DFT results

MACE-MPA-0 (machine-learned potential) gives MgAl4 (space group I4/m) (remark: without LO-TO splitting) a highest phonon wavenumber at q = 0 (without LO–TO splitting) of 259 cm⁻¹.